DFT results

When CaCu₃O₁₂Ru₄(1 1 0) surface [Im-3] is calculated with DFT-r2SCAN, the surface energy is 1.5 J m-2.

We ran r2SCAN+rVV10 on La₂O₇Sn₂ [C2/m] and found that its elastic shear modulus is 18 GPa and its modulus of elasticity is 50 GPa.

When the (001) surface of BaMg6Ga2 [P4/mmm] is calculated with DFT-r2SCAN, the r²SCAN adsorption energy E_ads of molecularly adsorbed H₂ is -0.07 eV.

When MgZn [Pmma] is calculated with DFT-r2SCAN, the formation energy is -0.1 eV per atom. In experiments on MgZn (phase not stated), the formation enthalpy is -4 kcal/mol (298 K).

When SiTi₂ [P6₃/mmc] is calculated with DFT-r2SCAN, the volumetric mass density is 4.58 g/cm^3, the energy relative to the most stable decomposition products is 57 meV/atom, the energy of cohesion is 5.34 eV per atom and the density of states at the Fermi energy is 0.11 per eV per atom.

When stannite Cu₂HgS₄Sn is calculated with DFT-HSE06, the formation energy is -0.4 eV per atom.

When Mo₅W₄ [I4/mmm] is calculated with DFT-r2SCAN, the r²SCAN adsorption energy of H₂O is -0.63 eV, the r²SCAN adsorption energy of NH₃ is -1.02 eV and the r2SCAN adsorption energy difference (H₂O minus NH₃) is 0.383 eV.

When Ba₂CdSe₃ [Pnma] is calculated with a search for surface states (r2SCAN+rVV10), the calculated extension of empty surface states into the gap from the conduction band edge is 0.00 eV, the calculated in-gap extent of occupied surface states above the bulk VBM is 0.09 eV and the calculated total in-gap energy width of surface states is 0.09 eV.